Calculated properties

We ran PBEsol on the (11-20) face of Ru3Ni (P-6m2) (6.7 Å thick layer) and found that its DOS near E_F (about ±0.2 eV) is 1.434 states/eV per atom.

When the (111) surface of PdIn2 (Fm-3m) (14.7 Å film) is calculated with TM, the DOS near E_F (about ±0.2 eV) is 0.387 states/eV per atom.

We ran PBEsol on the (110) face of Sc3Co2Pd (P4/mmm) (4.4 Å thick layer) and found that its DOS near E_F (about ±0.2 eV) is 0.921 states/eV per atom and its maximum site-projected spin moment is 0.000 μ_B.

We ran WC on the (100) face of vanadium digermanide (VGe2) (I4/mmm) (8.1 Å thick layer) and found that its DOS near E_F (about ±0.2 eV) is 0.667 states/eV per atom, its spin polarization ratio near the Fermi energy is 8.76 % and its maximum site-projected spin moment is 1.744 μ_B.

We ran r²SCAN+SOC on the (100) face of NbRuAu (Cmcm) (9.2 Å thick layer) and found that its DOS near E_F (about ±0.2 eV) is 0.775 states/eV per atom.

We ran PBEsol+SOC on the (10-10) face of RuIr2Co2 (P-3m1) (4.6 Å thick layer) and found that its DOS near E_F (about ±0.2 eV) is 1.424 states/eV per atom, its maximum site-projected spin moment is 1.857 μ_B and its maximum absolute site-resolved orbital moment m_orb is 0.143 μ_B.

We ran PBEsol on Ti2TaMo3 (P3m1) and found that its DOS near E_F (about ±0.2 eV) is 1.008 states/eV per atom, its Voigt–Reuss–Hill shear modulus is 66.97 GPa, its Hill Young's modulus E_H is 181.4 GPa, its stiffness matrix element C11 is 287.8 GPa, its stiffness matrix element C12 is 164.9 GPa and its stiffness matrix element C13 is 163.1 GPa.

When a (100) surface slab of HfWTi2O8 (~10 Å thick ({100} of the parent tetragonal lattice), outermost O replaced by S) is calculated with PBEsol, the DOS near E_F (about ±0.2 eV) is 0.349 states/eV per atom, the spin polarization ratio near the Fermi energy is 41.43 % and the maximum site-projected spin moment is 0.683 μ_B.

We ran rMS-RPBEl on BaSrPtZn (R3m) and found that its DOS near E_F (about ±0.2 eV) is 0.636 states/eV per atom.

We ran PBEsol on the (10-10) face of In5Sn (R32) (9.9 Å thick layer) (remark: doubtful) and found that its DOS near E_F (about ±0.2 eV) is 0.406 states/eV per atom.

When the (100) face of BaZn2AlGe (I4mm) (13.3 Å thick layer) is calculated with PBEsol, the DOS near E_F (about ±0.2 eV) is 0.382 states/eV per atom.

We ran PBEsol on the (10-10) surface of MgZrSb2 (P-3m1) (3.5 Å film) and found that its DOS near E_F (about ±0.2 eV) is 0.698 states/eV per atom.

We ran HSE06 on a (100) surface slab of NbIr2Cu (~8 Å thick ({110} of the parent tetragonal lattice), outermost Cu replaced by Pd) (remark: doubtful) and found that its DOS near E_F (about ±0.2 eV) is 0.361 states/eV per atom.

We ran vdW-DF on the (10-10) face of Y3Zn2Ga (P-3m1) (8.6 Å thick layer) and found that its DOS near E_F (about ±0.2 eV) is 1.069 states/eV per atom.

We ran vdW-DF3-opt1 on the (110) face of La4CuZn (P4/mmm) (10.5 Å thick layer) and found that its DOS near E_F (about ±0.2 eV) is 1.299 states/eV per atom.

When the (100) face of Ti3TaW4 (Cmm2) (6.3 Å thick layer) is calculated with HISS, the DOS near E_F (about ±0.2 eV) is 0.746 states/eV per atom.

We ran HISS on the (11-20) face of Hf4GeC2Bi (P-6m2) (6.7 Å thick layer) and found that its DOS near E_F (about ±0.2 eV) is 0.321 states/eV per atom.

We ran HSE06 on the (100) surface of CrB-type NbB (Cmcm) (9.8 Å film) and found that its DOS near E_F (about ±0.2 eV) is 0.321 states/eV per atom.

We ran PBEsol on the (100) face of HfTaN (P4/nmm) (4.9 Å thick layer) and found that its DOS near E_F (about ±0.2 eV) is 0.784 states/eV per atom.

When TaPtSe2Te2 (Pm) is calculated with r2SCAN (remark: doubtful: the average over energy may be far from the value at the Fermi level itself, and can even change the other way), the DOS near E_F (about ±0.2 eV) is 0.511 states/eV per atom.

We ran OFR2 on Mn5Rh (P-62m) and found that its DOS near E_F (about ±0.2 eV) is 1.241 states/eV per atom.

When the (001) face of Mn2Ge (I4/mmm) (6.1 Å thick layer) is calculated with r2SCAN, the DOS near E_F (about ±0.2 eV) is 0.745 states/eV per atom, the spin polarization ratio near the Fermi energy is 26.16 % and the maximum site-projected spin moment is 3.189 μ_B.

When the (110) face of Hf3TaMn4 (P4/mmm) (6.6 Å thick layer) is calculated with r2SCAN, the DOS near E_F (about ±0.2 eV) is 0.911 states/eV per atom, the spin polarization ratio near the Fermi energy is -49.16 % and the maximum site-projected spin moment is 3.281 μ_B.

When a (0001) surface slab of cobalt (Co) (thickness of about 10 Å, with substitution of the outermost Co by Rh) is calculated with HISS, the DOS near E_F (about ±0.2 eV) is 0.280 states/eV per atom, the spin polarization ratio near the Fermi energy is -13.59 % and the maximum site-projected spin moment is 2.061 μ_B.